compound	system	functional	remark	log10 of the defect diffusion coefficient in cm²/s at 100 °C, with the Fermi level at the CBM and trapping at charge -1	log10 of the defect diffusion coefficient in cm²/s at 200 °C, with the Fermi level at the CBM and trapping at charge -1	log10 of the defect diffusion coefficient in cm²/s at 300 °C, with the Fermi level at the CBM and trapping at charge -1	log10 of the defect diffusion coefficient in cm²/s at 400 °C, with the Fermi level at the CBM and trapping at charge -1
H_i in a-InGaZnO$_{4}$ (quench rate 270 K/ps)	mean over samples	HISS + transition-state theory with r2SCAN prefactors	a learned potential made the glass; the activation energy is too high, to judge by measurements	-21.5	-17.1	-14.3	-12.3